First-principles data

crystal; symmetry; system; method; remark; result
AgAuSe2; C2/m; -; HISS; doubtful: it relaxed to a cell whose proportions differ from the given one's by over 8%; calculated energy band gap 0.80 eV
Mg4HgO5; C2/m; -; AM05; -; CBM effective mass 0.29 m₀
BaSrLa4Zn2O10; I422; -; HSE06+BSE; doubtful; "lowest direct exciton binding energy 0.454 eV; BSE refractive index at 589 nm 2.139"
MgZnSSe; Pmm2; -; SCAN0; -; calculated energy band gap 4.15 eV
KPtO6I; P312; +1.5% biaxial strain in the (11-20) plane, other dimensions held; r2SCAN meta-GGA; -; "elastic strain energy 2.926 meV atom⁻¹; avg. in-plane stress (+ = tension) 1.951 GPa"
NiAlF6; C2/m; on the lattice of PtAlF6; HSE06 hybrid DFT; -; calculated energy band gap 2.89 eV
SrRhGa; P4/nmm; -1.5% biaxial strain in the (001) plane; OFR2; -; "DOS within ~0.2 eV of EF 0.349 states/eV per atom; elastic strain energy 4.874 meV atom⁻¹; avg. in-plane stress (+ = tension) -1.808 GPa"
SrNiRuGe2; F222; -; DFT (PBEsol); -; volume per atom 18.0 Å³ per atom
MgBe2HgTe4; P-42m; -; HSE06 hybrid DFT; -; "transverse wave speed cT in a polycrystalline solid 2.055 km/s; θD from the mean sound velocity 225.0 K"
Ga5AlAs4N2; P3m1; -; DFT (PBEsol); -; "DOS within ~0.4 eV of EF 0.096 states/eV per atom; GH 35.65 GPa; aggregate Young's modulus Y (VRH) 93.57 GPa; elastic constant C11 120.0 GPa; elastic constant C12 69.29 GPa; elastic constant C13 47.47 GPa"
YGa2AlAs4; I-42m; -; DFT (PBEsol); -; B0 62 GPa
AgSbF6; R-3; -; r2SCAN meta-GGA; doubtful: it relaxed to a cell whose proportions differ from the given one's by over 8%; B0 13 GPa
2H-AgAlO2; -; +2.25% shear strain between [11-20] and [0001]; r2SCAN meta-GGA; -; "average distance from each atom to its closest neighbor 1.964 Å; smallest first-neighbour distance of aluminum 1.916 Å; longest Al–neighbour distance in the first coordination sphere 1.917 Å"
Mg2Zn2CdS5; Cm; -; PBEsol+D3(BJ); -; hole effective mass (harmonic mean over directions) 0.669 m₀
Hg4STeSe2; Cm; -; Stillinger-Weber (force field); -; "transverse wave speed cT in a polycrystalline solid 1.489 km/s; θD from the mean sound velocity 162.9 K"
GaO; Immm; at 2 GPa; r2SCAN meta-GGA; -; "lowest optical phonon frequency at Γ (imaginary shown as negative) 159.8 cm⁻¹; direction-averaged lattice contribution to the thermal conductivity at 300 K 18.46 W/m-K; mean phonon thermal conductivity κph at 300 K, excluding phonon-isotope scattering 18.61 W/m-K"
La2AlPb; Amm2; -; HSE06 hybrid DFT; -; volume per atom 31.6 Å³ per atom
CuZnAs; Cmcm; -; HSE06 hybrid DFT; doubtful: it includes the strain energy of another functional's geometry; formation enthalpy 0.04 eV atom⁻¹
ScGa4AlSb6; P3m1; -; PET-OMAD-S (machine-learned potential); -; lowest optical phonon frequency at Γ (imaginary shown as negative) 12.80 cm⁻¹
chalcopyrite-type ZnSnP2; -; +1.6% uniaxial strain along [001]; DFT-LDA; -; volume per atom 21.8 Å³ per atom
IrPS; P213; +2.4% uniaxial strain along [001]; HSE06 hybrid DFT; without LO-TO splitting; top zone-centre optical mode 486 cm⁻¹
InAl3PAs3; Pmm2; at 8 GPa; evGW@r2SCAN; -; calculated energy band gap 1.99 eV
NbCo3Al2; P4/mmm; at 20 GPa; v2-sregTM; -; DOS within ~0.2 eV of EF 0.440 states/eV per atom
RbNa2TaSe4; I-42m; at 8 GPa; r2SCAN+D3(BJ); -; volume per atom 24.5 Å³ per atom